Task: estimate the r2SCAN meta-GGA result for the (103) surface of Y3Ni4B4C3 [I4/mmm] (Y termination above Y and Ni and, on the other side, Y termination above Ni).
Answer: averaged surface energy E_surf 2.39 J m-2 and mean surface stress (fxx + fyy)/2 (tension positive) 0.7 N/m

Q: What does r2SCAN meta-GGA give for the (100) surface of Sc2Mg2CuAgAu2 [P-4m2] (ending in ScMgCuAu over ScMgAgAu and, on the other side, ending in ScMgAgAu over ScMgCuAu)?
A: The averaged surface energy E_surf is 1.18 J m-2 and the mean surface stress (fxx + fyy)/2 (tension positive) is 0.9 N/m.

Q: What does r2SCAN meta-GGA give for the (0001) surface of Zr9Mo4B [P63/mmc] (Mo termination above 3 Zr and, on the other side, 3 Zr termination above Zr3Mo3B)?
A: The averaged surface energy E_surf is 2.30 J m-2 and the mean surface stress (fxx + fyy)/2 (tension positive) is 2.4 N/m.

Q: What does r2SCAN meta-GGA give for the (001) surface of MgSiAsP [Cc] (half a plane of AsP termination above MgSi)?
A: The averaged surface energy E_surf is 1.09 J m-2, the filled surface-state position with respect to the VB maximum is 0.70 eV, the offset of the empty surface band minimum below the bulk CBM is 0.41 eV and the mean surface stress (fxx + fyy)/2 (tension positive) is 1.2 N/m.

Task: estimate the r2SCAN meta-GGA result for the (210) surface of ordered Zr0.25Ti0.75N [Pm-3m] (Ti2N2 termination above ZrTiN2 and, on the other side, ZrTiN2 termination above Ti2N2).
Answer: averaged surface energy E_surf 2.12 J m-2 and mean surface stress (fxx + fyy)/2 (tension positive) 1.5 N/m

Q: What does r2SCAN meta-GGA give for the (0001) surface of Sc2Fe3Si [P63/mmc] (Si termination above Sc and, on the other side, Sc termination above 3 Fe)?
A: The averaged surface energy E_surf is 2.17 J m-2 and the mean surface stress (fxx + fyy)/2 (tension positive) is 2.4 N/m.

Task: estimate the r2SCAN meta-GGA result for the (100) surface of Co3S4 [Fd-3m] (Co termination above 2 S and, on the other side, 2 S termination above 2 Co).
Answer: averaged surface energy E_surf 0.95 J m-2 and mean surface stress (fxx + fyy)/2 (tension positive) -0.4 N/m

Q: What does r2SCAN+U give for the (02-21) surface of Co3Sb4O6F6 [R3] (half a plane of O2F2 termination above Sb and, on the other side, half a plane of O2F2 termination above 2 Sb)?
A: The averaged surface energy E_surf is 0.42 J m-2 and the mean surface stress (fxx + fyy)/2 (tension positive) is 0.8 N/m.